Relaxed structures from a DFT study of Cr on Al's site at the antiphase boundary on (110) in RuAl (Pm-3m)

They can include metastable forms and reference structures, such as a clean host or a free molecule. Learned potentials proposed many of the starting structures, and made any amorphous part.

A guest at one site (Al65CrRu66, net moment 1.5 μB), relaxed in r2SCAN:
132
Lattice="0 8.4377 0 -8.9495 0 0 -1.4916 0.5593 23.3739" pbc="T T T"
Ru -8.939 1.817 0.946
Ru -5.958 1.817 0.946
Ru -2.974 1.817 0.948
Al -7.449 3.927 0.945
Al -4.468 3.927 0.946
Al -1.481 3.927 0.946
Ru -8.94 6.035 0.948
Ru -5.957 6.035 0.947
Ru -2.975 6.035 0.949
Al -7.449 8.145 0.945
Al -4.469 8.146 0.942
Al -1.48 8.146 0.942
Ru -2.973 8.153 3.046
Al -7.448 1.826 3.064
Al -4.468 1.826 3.06
Al -1.478 1.826 3.059
Ru -8.938 3.935 3.054
Ru -5.956 3.935 3.055
Ru -2.973 3.934 3.053
Al -7.448 6.044 3.065
Al -4.467 6.044 3.062
Al -1.478 6.044 3.063
Ru -8.938 8.153 3.052
Ru -5.956 8.153 3.052
Ru -8.94 1.824 5.172
Ru -5.954 1.824 5.172
Ru -2.972 1.834 5.158
Al -7.447 3.939 5.169
Al -4.47 3.939 5.169
Al -1.475 3.94 5.168
Ru -2.973 6.047 5.164
Ru -8.938 6.056 5.175
Ru -5.956 6.055 5.175
Al -7.448 8.158 5.166
Al -4.456 8.156 5.158
Al -1.49 8.156 5.158
Al -7.45 1.832 7.249
Al -4.456 1.822 7.247
Al -1.49 1.822 7.249
Ru -8.943 3.932 7.303
Ru -5.954 3.932 7.304
Ru -2.973 3.937 7.282
Al -7.45 6.034 7.267
Al -4.466 6.047 7.257
Al -1.481 6.046 7.257
Ru -2.973 8.148 7.286
Ru -8.917 8.157 7.318
Ru -5.98 8.157 7.317
Al -7.448 3.979 9.333
Al -4.447 3.981 9.325
Al -1.499 3.978 9.325
Al -4.468 8.189 9.331
Al -1.476 8.192 9.333
Ru -5.957 1.84 9.448
Cr -7.444 8.208 9.37
Ru -8.937 1.842 9.45
Ru -2.974 1.842 9.464
Ru -8.929 6.089 9.478
Ru -5.969 6.09 9.477
Ru -2.971 6.073 9.474
Ru -7.454 2.334 11.553
Ru -4.481 2.349 11.552
Ru -1.48 2.348 11.553
Ru -7.453 6.574 11.589
Ru -4.469 6.562 11.573
Ru -1.491 6.562 11.573
Al -8.935 4.447 11.726
Al -5.974 4.447 11.725
Al -2.979 4.443 11.731
Al -8.94 8.656 11.718
Al -5.967 8.656 11.72
Al -2.98 8.669 11.73
Al -8.944 2.36 13.783
Al -5.963 2.36 13.783
Al -2.978 2.361 13.782
Ru -7.453 4.463 13.766
Ru -4.472 4.468 13.76
Ru -1.485 4.468 13.761
Al -8.946 6.579 13.797
Al -5.96 6.579 13.797
Al -2.978 6.581 13.793
Ru -7.453 8.69 13.766
Ru -4.473 8.69 13.759
Ru -1.483 8.69 13.759
Ru -7.454 2.36 15.885
Ru -4.472 2.358 15.881
Ru -1.487 2.357 15.881
Al -8.948 4.47 15.883
Al -5.96 4.47 15.883
Al -2.979 4.469 15.879
Ru -7.454 6.575 15.888
Ru -4.47 6.578 15.888
Ru -1.49 6.578 15.887
Al -8.945 8.688 15.882
Al -5.964 8.688 15.881
Al -2.978 8.69 15.879
Al -8.947 2.365 17.988
Al -5.961 2.365 17.989
Al -2.979 2.364 17.987
Ru -7.454 4.475 17.997
Ru -4.47 4.475 17.996
Ru -1.489 4.475 17.996
Al -8.946 6.584 17.991
Al -5.962 6.584 17.992
Al -2.979 6.585 17.993
Ru -7.454 8.695 17.997
Ru -4.472 8.694 17.996
Ru -1.488 8.694 17.996
Ru -7.453 2.372 20.102
Ru -4.47 2.372 20.102
Ru -1.487 2.372 20.102
Al -8.945 4.48 20.104
Al -5.96 4.481 20.104
Al -2.978 4.481 20.105
Ru -7.454 6.59 20.103
Ru -4.471 6.591 20.104
Ru -1.487 6.591 20.104
Al -8.945 8.699 20.104
Al -5.961 8.699 20.105
Al -2.978 8.699 20.104
Al -8.943 2.374 22.211
Al -5.959 2.373 22.212
Al -2.976 2.373 22.212
Ru -7.451 4.483 22.211
Ru -4.468 4.483 22.213
Ru -1.485 4.483 22.211
Al -8.943 6.593 22.213
Al -5.96 6.593 22.213
Al -2.976 6.593 22.213
Ru -7.452 8.702 22.211
Ru -4.468 8.702 22.212
Ru -1.484 8.702 22.211

A guest at one site (Al65CrRu66, net moment 1.7 μB), relaxed in r2SCAN:
132
Lattice="0 8.4377 0 -8.9495 0 0 -1.4916 0.5593 23.3739" pbc="T T T"
Ru -8.94 1.814 0.942
Ru -5.956 1.814 0.941
Ru -2.973 1.814 0.932
Al -7.449 3.923 0.947
Al -4.467 3.926 0.945
Al -1.482 3.926 0.945
Ru -8.938 6.033 0.948
Ru -5.958 6.032 0.948
Ru -2.973 6.032 0.948
Al -7.449 8.144 0.947
Al -4.467 8.142 0.945
Al -1.482 8.142 0.945
Al -4.45 1.817 3.039
Al -1.497 1.817 3.038
Ru -2.973 3.929 3.049
Ru -2.973 8.142 3.049
Al -7.448 1.817 3.053
Ru -8.938 3.92 3.057
Ru -5.956 3.921 3.057
Al -7.448 6.036 3.061
Al -4.469 6.036 3.061
Al -1.477 6.036 3.061
Ru -8.939 8.151 3.056
Ru -5.956 8.151 3.056
Ru -8.945 1.817 5.16
Ru -5.952 1.818 5.159
Ru -2.973 1.819 5.169
Al -7.448 3.923 5.17
Al -4.462 3.928 5.163
Al -1.486 3.928 5.163
Ru -8.94 6.038 5.171
Ru -5.956 6.038 5.17
Ru -2.973 6.038 5.16
Al -7.448 8.146 5.17
Al -4.462 8.142 5.163
Al -1.485 8.142 5.163
Cr -7.45 1.814 7.21
Al -4.483 1.809 7.269
Al -1.467 1.81 7.27
Ru -8.942 3.923 7.279
Ru -5.957 3.923 7.279
Ru -2.976 3.913 7.284
Al -7.449 6.028 7.256
Al -4.447 6.03 7.256
Al -1.503 6.029 7.257
Ru -8.939 8.138 7.282
Ru -5.959 8.139 7.283
Ru -2.974 8.147 7.284
Al -7.448 3.935 9.31
Al -4.463 3.952 9.321
Al -1.482 3.951 9.322
Al -7.448 8.187 9.316
Al -4.462 8.171 9.322
Al -1.483 8.172 9.322
Ru -8.941 1.828 9.484
Ru -5.951 1.827 9.487
Ru -2.972 1.831 9.488
Ru -8.939 6.05 9.465
Ru -5.956 6.05 9.465
Ru -2.971 6.048 9.477
Ru -7.457 2.359 11.58
Ru -4.471 2.361 11.584
Ru -1.492 2.362 11.584
Ru -7.454 6.575 11.565
Ru -4.473 6.576 11.57
Ru -1.487 6.575 11.571
Al -8.945 4.454 11.73
Al -5.964 4.453 11.729
Al -2.979 4.457 11.734
Al -8.947 8.675 11.731
Al -5.963 8.675 11.731
Al -2.979 8.672 11.733
Al -8.944 2.381 13.798
Al -5.962 2.38 13.797
Al -2.977 2.382 13.797
Ru -7.452 4.489 13.767
Ru -4.47 4.49 13.768
Ru -1.485 4.49 13.769
Al -8.943 6.599 13.792
Al -5.962 6.599 13.79
Al -2.977 6.599 13.792
Ru -7.452 8.707 13.767
Ru -4.469 8.707 13.767
Ru -1.486 8.706 13.768
Ru -7.454 2.371 15.891
Ru -4.47 2.372 15.89
Ru -1.487 2.371 15.891
Al -8.945 4.484 15.884
Al -5.962 4.483 15.885
Al -2.979 4.484 15.885
Ru -7.453 6.591 15.889
Ru -4.471 6.591 15.888
Ru -1.487 6.591 15.889
Al -8.945 8.702 15.884
Al -5.962 8.703 15.885
Al -2.979 8.702 15.885
Al -8.945 2.374 17.993
Al -5.962 2.374 17.993
Al -2.979 2.375 17.993
Ru -7.455 4.485 17.998
Ru -4.471 4.484 17.998
Ru -1.487 4.485 17.998
Al -8.945 6.593 17.993
Al -5.961 6.593 17.994
Al -2.98 6.593 17.994
Ru -7.455 8.703 17.999
Ru -4.471 8.703 17.998
Ru -1.488 8.703 17.999
Ru -7.454 2.378 20.102
Ru -4.47 2.378 20.102
Ru -1.486 2.378 20.102
Al -8.944 4.486 20.106
Al -5.961 4.486 20.105
Al -2.978 4.486 20.105
Ru -7.453 6.597 20.105
Ru -4.471 6.597 20.106
Ru -1.487 6.597 20.105
Al -8.944 8.705 20.106
Al -5.961 8.706 20.105
Al -2.978 8.705 20.105
Al -8.943 2.375 22.21
Al -5.962 2.375 22.205
Al -2.973 2.375 22.205
Ru -7.451 4.485 22.211
Ru -4.468 4.484 22.212
Ru -1.484 4.485 22.211
Al -8.942 6.594 22.212
Al -5.96 6.594 22.215
Al -2.976 6.594 22.215
Ru -7.451 8.703 22.211
Ru -4.468 8.703 22.212
Ru -1.485 8.703 22.211

A guest at one site (Al65CrRu66, net moment 1.2 μB), relaxed in r2SCAN:
132
Lattice="0 8.4377 0 -8.9495 0 0 -1.4916 0.5593 23.3739" pbc="T T T"
Ru -2.975 1.816 0.944
Al -7.45 3.923 0.949
Al -4.47 3.923 0.947
Al -1.478 3.923 0.947
Ru -2.974 6.028 0.944
Al -7.45 8.142 0.941
Al -4.455 8.142 0.929
Al -1.495 8.142 0.928
Ru -8.941 1.807 0.952
Ru -5.957 1.808 0.951
Ru -8.941 6.036 0.952
Ru -5.957 6.036 0.951
Ru -2.973 3.925 3.047
Al -7.449 1.813 3.064
Al -4.461 1.818 3.057
Al -1.486 1.818 3.057
Ru -8.94 3.926 3.063
Ru -5.955 3.926 3.062
Al -7.449 6.039 3.064
Al -4.462 6.034 3.056
Al -1.486 6.033 3.057
Ru -8.942 8.144 3.05
Ru -5.956 8.145 3.051
Ru -2.972 8.144 3.052
Cr -7.449 8.147 5.146
Ru -8.939 1.814 5.164
Ru -5.957 1.814 5.163
Ru -2.974 1.809 5.165
Al -7.449 3.925 5.162
Al -4.444 3.926 5.164
Al -1.503 3.925 5.164
Ru -8.938 6.042 5.163
Ru -5.958 6.041 5.162
Ru -2.974 6.047 5.164
Al -4.481 8.144 5.165
Al -1.467 8.144 5.165
Al -7.449 1.806 7.253
Al -4.464 1.813 7.261
Al -1.484 1.813 7.261
Ru -8.941 3.922 7.269
Ru -5.957 3.922 7.268
Ru -2.975 3.922 7.285
Al -7.449 6.036 7.251
Al -4.465 6.028 7.259
Al -1.484 6.027 7.26
Ru -8.942 8.141 7.28
Ru -5.958 8.141 7.28
Ru -2.975 8.139 7.284
Al -7.447 3.953 9.311
Al -4.472 3.953 9.314
Al -1.475 3.954 9.313
Al -7.448 8.172 9.321
Al -4.455 8.173 9.333
Al -1.492 8.173 9.334
Ru -8.937 1.827 9.473
Ru -5.957 1.825 9.474
Ru -2.972 1.835 9.478
Ru -2.973 6.045 9.476
Ru -8.938 6.054 9.472
Ru -5.957 6.056 9.472
Ru -7.453 2.359 11.572
Ru -4.471 2.36 11.574
Ru -1.488 2.359 11.573
Ru -7.454 6.576 11.573
Ru -4.472 6.579 11.574
Ru -1.488 6.579 11.573
Al -8.945 4.455 11.732
Al -5.962 4.455 11.732
Al -2.978 4.455 11.73
Al -8.945 8.675 11.734
Al -5.962 8.675 11.734
Al -2.979 8.675 11.739
Al -8.943 2.381 13.791
Al -5.961 2.381 13.792
Al -2.977 2.381 13.792
Ru -7.452 4.489 13.768
Ru -4.469 4.489 13.768
Ru -1.486 4.488 13.768
Al -8.944 6.599 13.792
Al -5.961 6.599 13.793
Al -2.977 6.6 13.793
Ru -7.452 8.708 13.769
Ru -4.469 8.708 13.771
Ru -1.485 8.708 13.771
Ru -7.454 2.372 15.888
Ru -4.47 2.372 15.888
Ru -1.486 2.373 15.888
Al -8.945 4.484 15.885
Al -5.96 4.484 15.886
Al -2.979 4.484 15.886
Ru -7.454 6.591 15.889
Ru -4.47 6.591 15.888
Ru -1.487 6.59 15.888
Al -8.945 8.702 15.886
Al -5.962 8.703 15.886
Al -2.977 8.703 15.886
Al -8.945 2.374 17.993
Al -5.962 2.374 17.992
Al -2.978 2.374 17.992
Ru -7.455 4.484 17.999
Ru -4.471 4.484 18.001
Ru -1.487 4.484 17.999
Al -8.945 6.594 17.993
Al -5.962 6.593 17.993
Al -2.978 6.593 17.993
Ru -7.454 8.703 17.998
Ru -4.471 8.703 17.998
Ru -1.487 8.703 17.998
Ru -7.454 2.377 20.104
Ru -4.47 2.378 20.104
Ru -1.487 2.377 20.104
Al -8.944 4.486 20.106
Al -5.962 4.486 20.108
Al -2.977 4.486 20.108
Ru -7.454 6.596 20.104
Ru -4.47 6.596 20.104
Ru -1.487 6.597 20.104
Al -8.944 8.705 20.104
Al -5.964 8.705 20.101
Al -2.975 8.704 20.101
Al -8.943 2.373 22.217
Al -5.96 2.376 22.213
Al -2.975 2.376 22.214
Ru -7.454 4.483 22.213
Ru -4.468 4.484 22.213
Ru -1.482 4.483 22.213
Al -8.943 6.594 22.216
Al -5.961 6.592 22.213
Al -2.975 6.592 22.213
Ru -7.451 8.702 22.208
Ru -4.468 8.702 22.201
Ru -1.485 8.703 22.208

A guest at one site (Al65CrRu66), relaxed in r2SCAN:
132
Lattice="0 8.4377 0 -8.9495 0 0 -1.4916 0.5593 23.3739" pbc="T T T"
Ru -8.92 1.782 0.945
Ru -5.977 1.782 0.946
Ru -2.974 1.812 0.946
Al -7.45 3.924 0.945
Al -4.453 3.924 0.943
Al -1.497 3.925 0.944
Ru -2.974 6.033 0.946
Ru -8.92 6.064 0.946
Ru -5.976 6.063 0.946
Al -4.455 8.143 0.944
Al -1.495 8.142 0.943
Cr -7.448 8.144 0.95
Ru -8.944 3.923 3.034
Ru -5.95 3.923 3.033
Ru -8.92 8.141 3.019
Ru -5.976 8.142 3.021
Al -7.448 1.829 3.066
Al -4.463 1.813 3.056
Al -1.484 1.814 3.055
Ru -2.974 3.923 3.051
Al -7.448 6.018 3.065
Al -4.463 6.034 3.056
Al -1.484 6.034 3.055
Ru -2.973 8.143 3.054
Ru -8.942 1.809 5.153
Ru -5.955 1.808 5.153
Ru -2.973 1.819 5.161
Al -7.448 3.924 5.157
Al -4.472 3.924 5.158
Al -1.477 3.924 5.158
Ru -8.943 6.044 5.153
Ru -5.954 6.045 5.153
Ru -2.972 6.034 5.161
Al -7.449 8.143 5.163
Al -4.457 8.143 5.175
Al -1.489 8.143 5.174
Al -7.449 1.808 7.249
Al -7.449 6.025 7.249
Al -4.467 1.808 7.255
Al -1.483 1.807 7.255
Ru -8.941 3.918 7.277
Ru -5.958 3.918 7.278
Ru -2.975 3.918 7.278
Al -4.466 6.025 7.255
Al -1.483 6.025 7.255
Ru -8.941 8.137 7.283
Ru -5.959 8.137 7.283
Ru -2.975 8.137 7.29
Al -7.448 3.951 9.315
Al -4.466 3.951 9.314
Al -1.481 3.951 9.314
Al -7.448 8.17 9.318
Al -4.467 8.17 9.323
Al -1.479 8.17 9.323
Ru -8.938 1.829 9.475
Ru -5.956 1.828 9.475
Ru -2.972 1.829 9.475
Ru -8.938 6.047 9.475
Ru -5.957 6.047 9.475
Ru -2.972 6.047 9.475
Ru -7.453 2.362 11.573
Ru -4.471 2.362 11.572
Ru -1.487 2.361 11.573
Ru -7.455 6.581 11.573
Ru -4.472 6.58 11.573
Ru -1.488 6.581 11.573
Al -8.946 4.458 11.731
Al -5.962 4.458 11.732
Al -2.979 4.457 11.732
Al -8.945 8.678 11.732
Al -5.963 8.677 11.731
Al -2.979 8.677 11.732
Al -8.944 2.383 13.793
Al -5.961 2.383 13.793
Al -2.977 2.383 13.793
Ru -7.453 4.491 13.77
Ru -4.469 4.491 13.77
Ru -1.486 4.491 13.769
Al -8.944 6.602 13.793
Al -5.961 6.602 13.793
Al -2.977 6.602 13.793
Ru -7.453 8.71 13.768
Ru -4.469 8.71 13.768
Ru -1.485 8.71 13.769
Ru -7.454 2.374 15.89
Ru -4.47 2.374 15.89
Ru -1.487 2.374 15.889
Al -8.945 4.485 15.888
Al -5.962 4.486 15.889
Al -2.977 4.486 15.889
Ru -7.454 6.593 15.89
Ru -4.471 6.593 15.89
Ru -1.486 6.593 15.889
Al -8.945 8.704 15.886
Al -5.964 8.704 15.883
Al -2.976 8.704 15.883
Al -8.945 2.375 17.999
Al -5.963 2.377 17.995
Al -2.977 2.377 17.995
Ru -7.455 4.486 18.004
Ru -4.47 4.486 18.002
Ru -1.485 4.486 18.003
Al -8.945 6.595 17.999
Al -5.963 6.594 17.995
Al -2.977 6.594 17.995
Ru -7.454 8.705 17.998
Ru -4.471 8.705 17.992
Ru -1.487 8.705 17.998
Ru -7.452 2.372 20.112
Ru -4.471 2.38 20.104
Ru -1.489 2.371 20.112
Al -8.945 4.487 20.114
Al -5.966 4.487 20.112
Al -2.972 4.487 20.111
Ru -7.451 6.604 20.112
Ru -4.471 6.596 20.104
Ru -1.488 6.605 20.112
Al -8.944 8.706 20.108
Al -5.956 8.706 20.097
Al -2.984 8.705 20.095
Al -8.943 2.389 22.203
Al -5.957 2.374 22.213
Al -2.978 2.373 22.213
Ru -7.446 4.484 22.229
Ru -4.467 4.484 22.21
Ru -1.49 4.483 22.23
Al -8.943 6.579 22.204
Al -5.957 6.594 22.213
Al -2.978 6.594 22.213
Ru -7.471 8.703 22.243
Ru -4.468 8.703 22.207
Ru -1.465 8.703 22.242

A guest at one site (Al65CrRu66), relaxed in r2SCAN:
132
Lattice="0 8.4377 0 -8.9495 0 0 -1.4916 0.5593 23.3739" pbc="T T T"
Ru -8.919 1.814 0.914
Ru -5.978 1.814 0.915
Ru -2.974 1.813 0.95
Al -4.464 3.923 0.943
Al -1.486 3.923 0.942
Ru -8.946 6.032 0.929
Ru -5.95 6.032 0.928
Ru -2.975 6.032 0.947
Al -4.465 8.144 0.942
Al -1.484 8.144 0.942
Al -7.449 3.939 0.953
Al -7.449 8.127 0.952
Ru -8.942 3.917 3.043
Ru -5.954 3.916 3.043
Al -7.447 6.034 3.05
Ru -8.941 8.15 3.042
Ru -2.972 8.142 3.05
Ru -5.954 8.151 3.042
Al -7.449 1.815 3.056
Al -4.459 1.815 3.068
Al -1.487 1.815 3.066
Ru -2.972 3.925 3.051
Al -4.47 6.034 3.051
Al -1.478 6.035 3.051
Ru -8.941 1.818 5.163
Ru -5.957 1.818 5.163
Ru -2.974 1.818 5.168
Al -7.449 3.925 5.157
Al -4.466 3.927 5.162
Al -1.482 3.927 5.163
Ru -8.938 6.037 5.156
Ru -5.958 6.037 5.157
Ru -2.974 6.037 5.158
Al -7.448 8.145 5.157
Al -4.466 8.143 5.161
Al -1.482 8.143 5.162
Al -7.45 1.809 7.257
Al -4.468 1.809 7.26
Al -1.481 1.809 7.26
Ru -8.941 3.92 7.281
Ru -5.959 3.919 7.281
Ru -2.975 3.919 7.281
Al -7.449 6.027 7.255
Al -4.467 6.027 7.254
Al -1.482 6.028 7.253
Ru -8.941 8.138 7.281
Ru -5.958 8.138 7.281
Ru -2.975 8.139 7.28
Al -7.447 3.953 9.318
Al -4.465 3.953 9.317
Al -1.481 3.953 9.318
Al -7.447 8.172 9.318
Al -4.464 8.171 9.318
Al -1.482 8.171 9.318
Ru -8.938 1.83 9.476
Ru -5.955 1.83 9.476
Ru -2.972 1.83 9.476
Ru -5.955 6.05 9.476
Ru -2.971 6.048 9.475
Ru -8.938 6.051 9.475
Ru -7.456 2.361 11.574
Ru -4.472 2.361 11.574
Ru -1.489 2.361 11.574
Ru -7.455 6.578 11.575
Ru -4.473 6.58 11.575
Ru -1.489 6.579 11.574
Al -8.947 4.456 11.732
Al -5.962 4.457 11.732
Al -2.98 4.458 11.731
Al -8.946 8.675 11.732
Al -5.963 8.675 11.732
Al -2.979 8.676 11.733
Al -8.943 2.382 13.793
Al -5.963 2.382 13.79
Al -2.975 2.382 13.79
Ru -7.453 4.49 13.769
Ru -4.469 4.49 13.769
Ru -1.486 4.49 13.769
Al -8.945 6.601 13.794
Al -5.961 6.601 13.797
Al -2.976 6.601 13.796
Ru -7.452 8.708 13.769
Ru -4.469 8.709 13.769
Ru -1.485 8.709 13.769
Ru -7.452 2.372 15.887
Ru -4.47 2.372 15.882
Ru -1.487 2.372 15.887
Al -8.945 4.483 15.893
Al -5.962 4.485 15.888
Al -2.978 4.485 15.889
Ru -7.455 6.591 15.893
Ru -4.47 6.591 15.892
Ru -1.486 6.591 15.893
Al -8.945 8.704 15.892
Al -5.962 8.702 15.887
Al -2.977 8.702 15.888
Al -8.944 2.375 17.994
Al -5.957 2.375 17.984
Al -2.985 2.375 17.982
Ru -7.452 4.478 18.008
Ru -4.472 4.486 18
Ru -1.489 4.477 18.008
Al -8.946 6.594 18
Al -5.966 6.594 17.999
Al -2.974 6.594 17.998
Ru -7.451 8.711 18.007
Ru -4.472 8.703 17.999
Ru -1.489 8.712 18.007
Ru -7.475 2.376 20.136
Ru -4.47 2.378 20.1
Ru -1.466 2.377 20.134
Al -8.944 4.501 20.098
Al -5.96 4.484 20.108
Al -2.979 4.484 20.108
Ru -7.447 6.597 20.121
Ru -4.469 6.596 20.103
Ru -1.493 6.597 20.122
Al -8.944 8.689 20.097
Al -5.958 8.705 20.108
Al -2.98 8.706 20.107
Cr -8.942 2.375 22.212
Al -5.949 2.374 22.212
Al -2.986 2.375 22.211
Ru -7.471 4.454 22.213
Ru -4.469 4.482 22.212
Ru -1.465 4.454 22.212
Al -8.942 6.594 22.212
Al -5.945 6.594 22.211
Al -2.991 6.593 22.212
Ru -7.471 8.733 22.212
Ru -4.466 8.706 22.212
Ru -1.464 8.734 22.211
